Ag2MgSiS4 [I-42m] was studied in r2SCAN, where its mean phonon frequency (Ag) equals 68 cm-1, its mean phonon frequency (Mg) equals 238 cm-1, its mean phonon frequency (Si) equals 381 cm-1 and its mean phonon frequency (S) equals 258 cm-1.
Within r2SCAN+U, CoO$_6$TeY [P$\bar{3}$1c] is found to have a rms displacement along one axis at 298 K (Y) of 0.067 Å, a rms displacement along one axis at 298 K (Co) of 0.055 Å, a rms displacement along one axis at 298 K (Te) of 0.053 Å and a rms displacement along one axis at 298 K (O) of 0.074 Å.
Within r2SCAN and r2SCAN+rVV10, Br$_4$CsTl [P2$_1$2$_1$2$_1$] is found to have a refractive indices for light polarised (along a) of 1.887, a refractive indices for light polarised (along b) of 1.888 and a refractive indices for light polarised (along c) of 1.894.
Within r2SCAN+U, AgNi$_2$O$_6$Te [P1] (remark: may be too low, without LO-TO splitting) is found to have a highest phonon frequency of 682 cm-1.
Sc2WO6 [P321] was studied in r2SCAN, where its volume equals 11.7 Å³/atom.
Ba2Bi2Si4O13 [C2/c] was studied in r2SCAN, where its mean on site force constant (Ba) equals 93 N/m, its mean on site force constant (Bi) equals 212 N/m, its mean on site force constant (Si) equals 723 N/m and its mean on site force constant (O) equals 285 N/m.
Within PBEsol with spin–orbit coupling, AuBa [Pnma] is found to have a resistivity rise at 300 K of 0.34 % per K, a resistivity at 77 K of 14 μΩ cm, a resistivity of 8nm wire along best of three axes at 300 K of 72 μΩ cm, a current weighted mean free path at 300 K of 5.7 nm, a Drude lifetime at 300 K of 14 fs and an electronic thermal conductivity by Wiedemann Franz at 300 K of 12 W/(m K).
Within HSE06 with spin–orbit coupling, p-type transport in As$_2$CaF$_{12}$ [P$\bar{4}$m2] (remark: The holes are so heavy that they may hop rather than move in bands, which the calculation assumes) is found to have a highest power factor over relaxation time (300 K) of 17 ×10¹⁰ W/(m K² s), a highest power factor over relaxation time (600 K) of 22 ×10¹⁰ W/(m K² s) and a highest power factor over relaxation time (900 K) of 23 ×10¹⁰ W/(m K² s).